Calculated properties

crystal, symmetry, method, formation energy [eV per atom], observed
Nb5O12F, Pmma, r2SCAN meta-GGA, -2.9, -
AsGeTe₃, "P3̄1m, trigonal", r2SCAN+rVV10, 0.0, -
C₁₂H₁₂Cl₂N₂O₄S, "P1̄, triclinic", r2SCAN+rVV10, -0.4, -
BrCsCuF₂, "Cmcm, orthorhombic", r2SCAN+U, -1.9, -
CaPd₄ intermetallic, "Imma, orthorhombic", r2SCAN meta-GGA, -0.4, -
Y4GaAl12, Im-3m, r2SCAN meta-GGA, -0.4, -
barium oxide BaO, "P6₃/mmc, hexagonal", r2SCAN meta-GGA, -2.8, BaO (Fm-3m): formation enthalpy -553.5 kJ/mol
Y₃MgCo intermetallic, "P1̄, triclinic", r2SCAN meta-GGA, 0.0, -
zinc aluminum vanadium oxide ZnAl₂VO₆, "C2/c, monoclinic", r2SCAN+U, -2.7, -
francium sodium aluminum phosphide Fr₂NaAlP₂, "Ibam, orthorhombic", r2SCAN+rVV10, -0.7, -
calcium scandium iridium oxide CaScIrO₆, "P3̄1c, trigonal", r2SCAN meta-GGA, -2.1, -
rubidium cerium holmium sulfide Rb₃CeHo₂S₆, "C2/m, monoclinic", r2SCAN+rVV10, -2.2, -